Compound & Case & Functional & Remark & Segregation energy from a substitutional site in bulk MoSi2 (negative if bound) [eV] \\
\hline
P-for-Si substitution at the (112)[1$\bar{1}$0] symmetric tilt grain boundary in MoSi$_{2}$ with the C11b structure & one solute per 0.82 nm² of GB, occupying the Si site that is most compressed & DFT (r2SCAN) & not checked against measurements & -0.08 \\